{"formula": "single gas-phase pair of neutral Ta and Ir atoms", "case": "lowest-lying state found, rV(r)/(Z_1Z_2) in atomic units", "xc": "scalar-relativistic r2SCAN", "remark": "not checked against measurements", "screening function at an interatomic distance of 0.45 Å": 0.0413, "screening function at an interatomic distance of 0.5 Å": 0.0322, "screening function at an interatomic distance of 0.6 Å": 0.0195, "screening function at an interatomic distance of 0.7 Å": 0.0123, "screening function at an interatomic distance of 0.8 Å": 0.00797, "screening function at an interatomic distance of 0.9 Å": 0.00520}
{"formula": "hydroxylated (-111) face of monoclinic-phase HfO2 bearing 2.3 terminal and 2.3 bridging OH groups per square nanometer", "case": "C atom (in C6H16HfN2; bonded to 3 H and N; C-N 1.45 Å) of the adsorbed product of the step O-H* + O-Hf(NEtMe)3* → (O)2Hf(NEtMe)2* + HNEtMe (earlier: Hf(NEtMe)4 binds at O-H and loses NEtMe as HNEtMe), adsorbed at a surface density of 0.76 × 10¹⁴ per cm²", "xc": "PBEsol ΔSCF on r2SCAN+rVV10 geometries", "remark": "its lab check passed, but had no case like this; the product may have lower forms", "C 1s binding energy (referenced to the vacuum level of the adsorbate-free surface, calibrated to one measured line) [eV]": 290.56}
{"formula": "the transition state in the aqueous cleavage of the Sc-O bond of Sc(OH)F(H2O)-OSc(OH)2(H2O) (a cluster model of Sc2O3) by OH⁻", "case": "3 further explicit waters, etchant at 1 mol/L, hydrolysis; at this point: Sc-O breaks", "xc": "B3LYP-D4/C-PCM", "length of the Sc–O bond to the leaving group [Å]": 3.117, "imaginary frequency magnitude [cm-1]": 84}
{"formula": "SiOCH-like methylated a-SiO2 (2.8 Si-CH3/nm², 1.4 OH/nm²) after WF6 has reacted with surface O-H to give surface O-WF5 and release HF", "case": "reaction WF5* + H2 → WHF4* + HF, in-plane cell area 1.45 nm²", "xc": "ωB97M-V//r2SCAN+rVV10", "remark": "not checked against measurements; one patch of a glass that a learned potential made; the slab may have a lower form", "activation barrier from the adsorbed state [eV]": 1.85, "transition-state level, with the zero of energy at the separated reactants [eV]": 1.75, "reaction energy from the separated reactants to the adsorbed products [eV]": 1.10, "overall reaction energy, separated reactants to separated products [eV]": 1.43, "desorption energy E_des of the gas-phase product [eV]": 0.33}
{"formula": "HfBr4 adsorbate on a hydroxylated α-Al2O3(0001) surface with a bridging OH coverage of 15.3 per nm²", "case": "0.73 intact molecules per nm²", "xc": "r2SCAN+rVV10", "closest bonding distance of adsorbate Hf to surface O [Å]": 2.21, "shortest donor-H-to-acceptor distance in O-H···Br hydrogen bonds from the surface [Å]": 2.29, "largest Δd(Br-Hf) on adsorption [Å]": 0.267}
{"formula": "Al(CH3)2* → Al(CH3)* + CH3* on Rh(111)", "xc": "rev-vdW-DF2", "remark": "this method missed its lab check; no saddle was found on the path", "activation energy along the proposed path, from the adsorbed reactant [eV]": 0.00}
{"formula": "amorphous InGaZnO4 generated with a cooling rate of 270 K/ps", "case": "O atom (bonded to 2 In and 1 Ga; to 2 In, 1 Ga and 1 Zn without the defect; 2.10 Å from the defect) at interstitial H (charge +1; as a hydroxyl; nearest metals Zn at 2.5 Å, Ga at 2.6 Å, In at 2.6 Å, Zn at 2.9 Å and In at 3.1 Å)", "xc": "DFT-r2SCAN", "remark": "not checked against measurements; a learned potential made the glass; without the cell's charged background, about 0.2 eV higher per unit of positive charge; with the core hole its sign may differ", "ΔE_B(O 1s, initial state) with respect to the pristine-film O average [eV]": 0.20, "ΔE_B(O 1s, initial state) with respect to the same site in the defect-free cell [eV]": -0.24}
{"formula": "wurtzite zinc oxide", "sg": "No. 186", "case": "N_{O} center, defect charge 0, Cs symmetry, near-C3v geometry", "xc": "RPBE at r2SCAN's lattice", "mean N–Zn distance (defect N to 4 Zn neighbours) [Å]": 1.932}
{"formula": "reaction Ni(dmap)* + O* → Ni(CH3N(CH2)CH2CH(CH3)O)* + OH* on Ni(111)", "case": "dmap: 1-dimethylamino-2-propoxide", "xc": "harmonic transition-state theory on optB88-vdW//rev-vdW-DF2", "remark": "the same calculation in rev-vdW-DF2 missed its lab check on barriers", "log10 k_fwd (s⁻¹ per site, unit coverages) at 200 °C": -1.9, "log10 k_fwd (s⁻¹ per site, unit coverages) at 300 °C": 0.7, "log10 k_fwd (s⁻¹ per site, unit coverages) at 400 °C": 2.6, "log10 k_b (s⁻¹ per site, unit coverages) at 300 °C": 3.2}
{"formula": "CHCN* → CH* + CN* on Cu(111)", "xc": "harmonic transition-state theory on rev-vdW-DF2", "remark": "this method missed its lab check on barriers", "log10 k_fwd (s⁻¹) at 200 °C": -2.1, "log10 k_fwd (s⁻¹) at 300 °C": 0.7, "log10 k_fwd (s⁻¹) at 400 °C": 2.6, "log10 k_b (s⁻¹ per site, unit coverages) at 300 °C": 5.2}
{"formula": "bond scission of adsorbed SiHN(CH3)2 that gives SiN(CH3)2* and H* on molybdenum (111)", "xc": "harmonic transition-state theory on rev-vdW-DF2", "remark": "this method missed its lab check on barriers", "log10 k_fwd (s⁻¹) at 200 °C": 11.7, "log10 k_fwd (s⁻¹) at 300 °C": 12.0, "log10 k_fwd (s⁻¹) at 400 °C": 12.2, "log10 k_b (s⁻¹ per site, unit coverages) at 300 °C": 9.0}
{"formula": "bare W(110) versus amorphous Si3N4 with 4.3 NH2 and 4.3 NH per nm²", "case": "initial uptake of HfCl4 after the inhibitor diethyl disulfide (100 Pa; a layer with a one-molecule gap in each cell wherever it stays), at 10 Pa precursor", "xc": "transition-state theory on r2SCAN+rVV10 (no better than guessing on published processes)", "remark": "this method missed its lab check on sticking probabilities; first steps on ideal surfaces, not a film's selectivity; one patch of a glass that a learned potential made; the slab has a lower form; this approach missed its lab check on selectivity; uptake on Si3N4 may be too high; uptake on W(110) is rough", "log10 of the ratio of the uptake rate on W(110) to that on Si3N4 at 150 °C": 0.0, "log10 of the ratio of the uptake rate on W(110) to that on Si3N4 at 250 °C": -0.1, "log10 of the ratio of the uptake rate on W(110) to that on Si3N4 at 350 °C": -0.5}
{"formula": "CH3CHCH* ⟶ CH3CCH* + H* at the Ni-terminated (100) facet of δ-phase Ni2Si (lattice constants b < a < c)", "xc": "r2SCAN+rVV10//rev-vdW-DF2", "remark": "not checked against measurements", "reaction energy E_rxn, non-interacting separate adsorbates [eV]": 0.35}
{"formula": "TaOF2 + F⁺ + 2e⁻ channel in the electron ionization of gas-phase TaOF3", "xc": "ωB97M-V//ωB97X-D3(BJ)", "remark": "not checked against measurements", "reaction threshold energy from thermochemistry at 0 K [eV]": 23.96}
{"formula": "pristine Ru(0001)", "case": "C atom (in C11H13Hf; bonded to H, 2 C and Hf; one of 8 alike) of reacted HfCp2Me2 (split into C11H13Hf (on Ru) and CH3 (on Ru)), adsorbed at a surface density of 0.99 × 10¹⁴ per cm²", "xc": "PBEsol ΔSCF on r2SCAN+rVV10 geometries", "remark": "not checked against measurements; other products may be lower; a charge-transfer final state, so the main line may lie higher", "core-level C 1s binding-energy shift (relative to C bonded to H, 2 C and Hf in gaseous HfCp2Me2, after adding the adsorbate-free surface's work function) [eV]": -0.15}
{"formula": "Ti-doped t-Hf0.5Zr0.5O2 (P42/nmc, 6.25% Ti on cation sites)", "case": "on a (111) polar-phase template at +1% epitaxial strain, in its own energetically favored orientation, one Hf15Zr15Ti2O64 quasirandom configuration", "xc": "DFT-PBEsol", "remark": "the same calculation in r2SCAN+rVV10 missed its lab check", "energy above the polar Pca2_1 film [meV per formula unit]": 32.8}
{"formula": "hafnium lead carbide MAX phase", "case": "cell and coordinates from the r²SCAN meta-GGA", "xc": "LAK + Boltzmann transport with a constant mean free path", "remark": "the same calculation in r2SCAN missed its lab check; so anisotropic that a polycrystal's value can lie far from the mean", "normal Hall coefficient at 295 K (low field along a, negative for n-type conduction) [×10⁻¹⁰ m³/C]": -1.20, "ordinary part of the weak-field Hall coefficient at 295 K for H//c (R_H < 0 if electron-like) [×10⁻¹⁰ m³/C]": -1.21, "low-field ordinary Hall constant at 295 K, averaged over field directions (positive if hole-like) [×10⁻¹⁰ m³/C]": -1.20}
{"formula": "germanium-I", "case": "O_{i}-V_{Ge} pair, at the measured lattice, charge -1, spin 1/2, about Cs symmetry, nucleus: Ge with 4 Ge at 2.46 to 2.55 Å, 5.55 Å from the atom with the most spin", "xc": "DD-PBE0 on HSE06 geometries", "remark": "probably depends on the cell's size; sensitive to the k-mesh", "spin-up minus spin-down electron count in the atom's Voronoi cell [electrons]": 0.053}
{"formula": "amorphous Hf2Si2O5N2 network", "case": "reaction Si-N + HF → Si-F + H-N of one molecule with one Si-N bond, at one 1.78 Å bond picked for a low transition state and for a low product, with the attacked Si bonded to 3 O and 1 N, and the leaving N to 3 Si at angles of 116° and 120° to the bond", "xc": "PBE0-D3(BJ) on r2SCAN+rVV10 geometries", "remark": "the same calculation in r2SCAN+rVV10 missed its lab check on reaction energies; a learned potential made the glass; the search is unsure in glasses with a metal; the molecule splits at another bond first", "overall reaction energy from the free gas molecule and guest-free glass to the product (negative if downhill) [eV]": -2.47}
{"formula": "the Σ59 (7-13)[11-2] symmetric tilt grain boundary in rock-salt ZrN", "xc": "DFT-PBEsol", "remark": "not checked against measurements", "specific grain boundary energy [J/m²]": 2.514}
{"formula": "reaction Ir(EtCp)(cod)* → Ir(cyclo[C(CHCH3)CHCHCHCH])(cod)* + H* on Ir(111) precovered with 3.7 NH per nm²", "case": "1.61 nm² cell, cod: 1,5-cyclooctadiene", "xc": "harmonic transition-state theory on rev-vdW-DF2", "remark": "this method missed its lab check on clean surfaces' barriers; the search may have missed a lower arrangement of the layer; any barrier to entering the layer is left out; may be too fast, as any rise to the separated fragments isn't counted", "log10 of the reactive uptake coefficient at 300 °C, excluding site blocking by the layer": -3.3}
{"formula": "Si", "sg": "Fd-3m", "case": "cleavage through a sheet of Ge on Si sites in the (111) plane, 1.95 Ge per nm² or 1 per 4 primitive cells of the plane, neutral cell, cut between atomic planes 2.36 Å apart, with Ge in the crystal before cleaving", "xc": "DFT-r2SCAN", "QTAIM atomic charge q(Ge) [e]": -0.42, "closest Ge-Si contact [Å]": 2.386, "sheet-normal dilatation [Å]": 0.02}
{"formula": "monoclinic gallium oxide", "case": "N_{O} center, O_3c site (two Ga_tet neighbors), charge 0, 1 unpaired spin, 1E20 defects/cc", "xc": "HSE06 (partly with r2SCAN force constants) + T-matrix and Boltzmann transport", "remark": "the same calculation in r2SCAN missed its lab check; leaves out scattering by the defect's spin or reorientation", "⟨τ_ph-def⁻¹⟩ at 1.5 THz (IFC perturbation only) [ns⁻¹]": 0.087, "⟨τ_ph-def⁻¹⟩ at 2 THz (IFC perturbation only) [ns⁻¹]": 0.30, "⟨τ_ph-def⁻¹⟩ at 3 THz (IFC perturbation only) [ns⁻¹]": 1.3, "⟨τ_ph-def⁻¹⟩ at 4 THz (IFC perturbation only) [ns⁻¹]": 6.1, "⟨τ_ph-def⁻¹⟩ at 6 THz (IFC perturbation only) [ns⁻¹]": 18}
{"formula": "N-vacancy defect near the interface between Si3N4 and Si(001)", "case": "site in the amorphous Si3N4 film, 2.4 Å off interface 1, CN = 3 (Si)", "xc": "DFT-r2SCAN", "remark": "one site in one model; one charge is only metastable; includes a wider rearrangement of the stack; not converged with the cell's size; the same calculation in HSE06 missed its lab check", "E(+1/0) − E_V, with E_V of Si [eV]": 1.19}